Calculations on Ba1 Ga1 Li2 (R3̄m, rhombohedral) with PET-OMAD-S (machine-learned potential) yield a GH of 10.59 GPa, a VRH Young's modulus of 27.22 GPa, an elastic stiffness constant C11 of 44.28 GPa, an elastic stiffness constant C12 of 17.97 GPa, an elastic stiffness constant C13 of 9.72 GPa and an elastic stiffness constant C33 of 31.32 GPa. Calculations on Ga2 N4 Sc1 Y1 (Pmm2, orthorhombic) with PET-OMat-S (machine-learned potential) yield a GH of 42.75 GPa, a VRH Young's modulus of 115.9 GPa, a ν_VRH of 0.356, an aggregate compressional wave velocity VP of 6.264 km s⁻¹, a vt (polycrystal) of 2.965 km s⁻¹ and a Debye temperature derived from elastic moduli of 411.5 K. With HSE06, we obtain for Cu1 Sn2 (Fm3̄m, cubic) (on the lattice of IrSn2) a GH of 12.84 GPa, a VRH Young's modulus of 36.69 GPa, an elastic stiffness constant C11 of 131.5 GPa, an elastic stiffness constant C12 of 63.13 GPa, an elastic stiffness constant C44 of 5.72 GPa and a ν_VRH of 0.429. Calculations on molybdenum(IV) oxide (R3m, rhombohedral) with rev-vdW-DF2 yield a GH of 56.10 GPa, a VRH Young's modulus of 142.4 GPa, an elastic stiffness constant C11 of 480.0 GPa, an elastic stiffness constant C12 of 172.1 GPa and an elastic stiffness constant C13 of 12.03 GPa. With PET-OMat-S (machine-learned potential), we obtain for As3 Ba1 W1 (C2/m, monoclinic) a GH of 16.84 GPa, a VRH Young's modulus of 43.58 GPa, a ν_VRH of 0.294, an aggregate compressional wave velocity VP of 3.065 km s⁻¹, a vt (polycrystal) of 1.655 km s⁻¹ and a Debye temperature derived from elastic moduli of 178.0 K. With PET-OMat-S+D3(BJ) (machine-learned potential), we obtain for Cd4 Hg2 S2 Se1 Te3 (Cm, monoclinic) a GH of 12.96 GPa, a VRH Young's modulus of 35.47 GPa, a ν_VRH of 0.368, an aggregate compressional wave velocity VP of 3.159 km s⁻¹, a vt (polycrystal) of 1.442 km s⁻¹ and a Debye temperature derived from elastic moduli of 154.8 K. With r2SCAN, we obtain for Hf1 O6 Pd2 (P3̄1m, trigonal) a GH of 100.8 GPa, a VRH Young's modulus of 263.4 GPa, an elastic stiffness constant C11 of 375.4 GPa, an elastic stiffness constant C12 of 177.6 GPa and an elastic stiffness constant C13 of 183.2 GPa. Calculations on Ag1 In4 Pt2 (R3̄m, rhombohedral) (on the lattice of Ni2AgIn4) with MACE-MPA-0 (machine-learned potential) yield a GH of 13.61 GPa, a VRH Young's modulus of 39.31 GPa, an elastic stiffness constant C11 of 117.6 GPa, an elastic stiffness constant C12 of 110.2 GPa, an elastic stiffness constant C13 of 107.0 GPa and an elastic stiffness constant C33 of 201.8 GPa.